DFT results

Task: estimate the GFN1-xTB (tight binding) result for GeSi4C7 (P-6) (+0.75% shear strain between [11-20] and [1-100]) (remark: doubtful).
Answer: hole conductivity effective mass (directional harmonic mean) 0.623 m_e

Task: estimate the PBE result for cubic GdPtHgCd (F4̄3m).
Answer: magnetic moment 1.79 μ_B/atom

Task: estimate the PBE result for rhombohedral CaZnFe₄O₈ (R3m) (-4.5% uniaxial strain along [1-100]) (remark: doubtful: the cells may differ in a second way, such as a distortion that only some of them made, so their differences needn't come from the stated change).
Answer: mean nearest-neighbour (NN) spacing 1.950 Å, smallest first-neighbour distance of iron 1.901 Å, maximum first-shell bond length around iron 2.312 Å and average transverse strain 1.616 %

Task: estimate the r2SCAN result for tetragonal B₂AsN (P4̄m2) (remark: without LO-TO splitting).
Answer: maximum zone-center phonon frequency (no LO-TO splitting) 864 1/cm

Task: estimate the GLLB-SC result for MgZnSe2 (P63mc).
Answer: CBM effective mass 0.16 m_e

Q: What does revPBE give for tetragonal LuPtNiSi₂ (I4mm)?
A: The V/N is 16.3 Å^3/atom.

Q: What does PBEsol give for MnCoNi2 (Pmmm) (-1.6% uniaxial strain along [100])?
A: The maximum first-shell bond length around nickel is 2.519 Å and the average transverse strain is 0.378 %.

Measurements on TiYO3 (orthorhombic perovskite, Pnma) find a band gap of 1.0 eV (Mott gap).
Q: What does LAK give for trigonal TiYO₃ (P3m1)?
A: The theoretical electronic band gap is 0.00 eV.

Task: estimate the PET-OMAD-S+D3(BJ) (machine-learned potential) result for NaSH (P4/nmm).
Answer: V/N 16.9 Å^3/atom

Task: estimate the LDA result for tetragonal Pb₂NbTiO₆ (I4mm) (remark: doubtful).
Answer: V/N 12.4 Å^3/atom

Experiment gives CdS (greenockite, P63mc) a band gap of 2.4 eV.
Q: What does PBEsol give for trigonal CdS (P3m1)?
A: The theoretical lowest direct bandgap is 1.020 eV.

Q: What does r2SCAN give for Hf4TiC2N3 (R3m) (-1.5% uniaxial strain along [0001])?
A: The average DOS within approximately ±0.2 eV of the Fermi level is 0.241 states/eV per atom, the strain-induced change in total energy is 3.687 meV/atom and the stress along the uniaxial loading direction (positive for tension) is -6.812 GPa.